DFT results

A Sn atom (in H2Sn; bonded to 2 H, and to 3 Cu of the surface) of reacted SnH4 (split into H2Sn (on Cu) and 2 × H (on Cu)) on uncovered (111) face of copper (at a coverage of 1.14/nm²) was studied in r2SCAN+rVV10 (remark: other products may be lower), where its bond length d(Sn-H) equals 1.72 Å, its shortest Sn–Cu bond length to the surface equals 2.59 Å, its longest Sn–Cu bond length to the surface equals 2.62 Å and its height z (z = 0 at the top heavy atom of the adsorbate-free surface) equals 2.1 Å.